Computed values

Crystal  System  Method  Remark  +1/0 CTL relative to the Si₀.₇₅Ge₀.₂₅ VBM [eV]  Thermodynamic transition level (+1/0), energy below the conduction band edge of Si₀.₇₅Ge₀.₂₅ [eV]  Trap energy ET − EV for the +1/0 transition, with respect to the a-SiO₂ valence band [eV]  (+1/0) charge transition level below the CBM of amorphous SiO₂ [eV]  Trap energy ET − EV for the +1/0 transition, with respect to the a-HfO₂ valence band [eV]  (+1/0) charge transition level below the CBM of amorphous HfO₂ [eV]
O-vacancy center near the dielectric/semiconductor interface of HfO₂/SiO₂/s-Si₀.₇₅Ge₀.₂₅(001) (strained to Si)  1.3 Å into the amorphous SiO2 from interface 1, the upper (001) face of Si0.75Ge0.25 against SiO2, at a site bonded to 2 Si  HSE06  one site in one model; one charge is only metastable; not converged with the cell's size; this method missed its lab check  -1.20  2.12  2.92  4.55  2.25  3.30